DFT results

Formula	Space group	System	Theory	Remark	Substitution energy E_sub [eV]
Hf3WAl2C2	P3m1, No. 156	silicon-for-carbon substitution (Si_C) (next to 3 Hf and 3 W), 1 in every 8 substituted	PET-OMat-S (machine-learned potential)	-	2.52
In2AlP2As	P3m1, No. 156	silicon-for-arsenic substitution (Si_As), 1 in every 4 substituted	SevenNet-0+D3(BJ) (machine-learned potential)	-	1.06
cubic perovskite SrTiO3	-	lanthanum-for-strontium substitution (La_Sr), 1 in every 8 substituted	RPBE	doubtful: it includes the strain energy of another functional's geometry	-1.14
CoCuSi4	R-3m, No. 166	silver-for-copper substitution (Ag_Cu), 1 in every 4 substituted	PET-OMat-S (machine-learned potential)	-	1.30
B2 NiAl	Pm-3m, No. 221	zinc-for-aluminum substitution (Zn_Al), 1 in every 16 substituted	PET-OMAD-S (machine-learned potential)	-	0.69
ZrSSe	Imma, No. 74	tellurium-for-selenium substitution (Te_Se), 1 in every 8 substituted	AM05	doubtful: it includes the strain energy of another functional's geometry	0.86
ordered Hf0.5Ti0.5O2	P21212, No. 18	zirconium-for-hafnium substitution (Zr_Hf), 1 in every 4 substituted	r2SCAN meta-GGA	doubtful: two programs disagree under PBEsol	0.48
ordered Ge2.5Si0.5C	P3m1, No. 156	gallium-for-germanium substitution (Ga_Ge) (next to 3 Ge and 1 Si), 1 in every 20 substituted	PBE+D3(BJ)	doubtful: it includes the strain energy of another functional's geometry	-0.19
Li3BN2	P42/mnm	Si substituting for B, 1 in 4	PET-OMat-S (machine-learned potential)	-	2.80
Sc2LaAlO6	R3, No. 146	tin-for-aluminum substitution (Sn_Al), 1 in every 4 substituted	SevenNet-0+D3(BJ) (machine-learned potential)	-	3.69
Sn2CGe	Pmn21	N substituting for C, 1 in 8	DFT (PBE)	doubtful: it includes the strain energy of another functional's geometry	-0.62
ordered W0.5Mo0.5C	Pmm2, No. 25	boron-for-carbon substitution (B_C) (next to 2 Mo and 4 W), 1 in every 16 substituted	DFT (PBEsol)	-	0.73
B2NP	R3m, No. 160	gallium-for-boron substitution (Ga_B) (next to 1 N), 1 in every 26 substituted	LAK	doubtful: it includes the strain energy of another functional's geometry	4.70
BaPbTi2O6	I4mm	F substituting for O (next to 2 Ti), 1 in 24	r2SCAN meta-GGA	doubtful: it includes the strain energy of another functional's geometry	-0.23
ordered W0.5Mo0.5Al5	P312, No. 149	cadmium-for-aluminum substitution (Cd_Al) (site 2 of 5), 1 in every 30 substituted	PET-OMat-S (machine-learned potential)	-	1.46
Ni5Au7AgIn3	Amm2, No. 38	arsenic-for-indium substitution (As_In) (next to 10 Au and 2 Ni), 1 in every 6 substituted	DFT (PBEsol)	-	1.08